Computed values

- Co₂InSb (cobalt indium antimonide) (P2₁), under uniaxial strain of +1.5% in the [001] direction: DFT-PBEsol volume 15.2 Å³ per atom
- AlGa₃N₃P (P3m1), biaxially strained by -0.75% in the (0001) plane: DFT-PBE volume 13.5 Å³ per atom
- HgMgSeTe (Pmm2): PET-OMat-S (machine-learned potential) volume 32.1 Å³ per atom
- ZrHf₂S₅Te (P3m1), biaxially strained by +2.4% in the (0001) plane: PBE+D3(BJ) (remark: doubtful) density of states within about 0.2 eV of the Fermi level 0.135 states/eV per atom
- cubic perovskite lead(II) zirconate: DFT-PBEsol (remark: doubtful) hole mass (harmonic mean over directions) 0.452 m_e
- TaVSe₅ (tantalum vanadium selenide) (I4mm), under 6 GPa: DFT-PBE volume 25.2 Å³ per atom
- LaYO3 (P-3m1), -3% biaxial strain in the (0001) plane: DFT-PBEsol lattice constant a 3.663 Å, lattice constant c 12.25 Å, density 6.434 g/cm³, mean distance to the nearest neighbour 2.293 Å, shortest distance from O to its first shell of neighbours 2.196 Å, longest distance from O to its first shell of neighbours 3.167 Å
- Mg₂CdZn₃Se₆ (magnesium cadmium zinc selenide) (P3m1): MACE-MPA-0 (machine-learned potential) elastic constant C44 16.48 GPa
- ordered SnS₀.₅Se₀.₅, ultrathin sheet, lattice parameters set to Ge₂SSe values: DFT-PBE hole mass (harmonic mean over directions) 0.178 m_e
- potassium hexachloroniobate(V) (F4̄3m), biaxially strained by +1.6% in the (001) plane: PBE+D3(BJ) lowest optical phonon at the zone centre (negative if imaginary) -32.87 cm⁻¹
- Ge5SiN8 (I-4), -1.5% biaxial strain in the (001) plane: DFT-PBE strain normal to the (001) plane 1.611 %
- CrNiSb (chromium nickel antimonide) (P6̄2m): PET-OMat-S (machine-learned potential) (remark: without LO-TO splitting) highest zone-center phonon frequency 235 cm⁻¹
- Zr₃Ge₃N₈ (R3), biaxially strained by +2% in the (0001) plane: GLLB-SC calculated band gap 3.43 eV
- platinum(IV) selenide, ultrathin sheet: DFT-PBE calculated band gap 1.38 eV
- digallium trisulfide (P6₁), under 2 GPa: PBE0@PBE calculated smallest direct gap 4.245 eV [expt.: Ga2S3 (α, monoclinic, Cc) at ambient pressure: optical gap 3.44 eV]
- In-Ag-Zn compound In₂AgZn (Fm3̄m): rev-vdW-DF2 density of states within about 0.2 eV of the Fermi level 0.397 states/eV per atom, mean Fermi velocity 13.98 10⁵ m/s, elastic constant C11 43.83 GPa, elastic constant C12 50.48 GPa, elastic constant C44 5.12 GPa